First-principles data

r2SCAN ΔSCF on r2SCAN+rVV10 geometries gives a surface Al atom (bonded to 5 O, and to O of the adsorbate; 1.9 Å below the adsorbate-free surface's top heavy atom) beside intact adsorbed benzaldehyde on a-Al2O3 with OH coverage of 7.2 nm⁻² (areal coverage of 0.90 per square nanometer) (remark: its lab check passed, but had no case like this; one small patch, and a learned potential made the glass; the surface is metastable, as it has a lower form; its calibration, in a metal, may not carry over) a core-level Al 2p3/2 binding energy (from the vacuum level of the adsorbate-free surface, calibrated to one measured line) of 79.99 eV.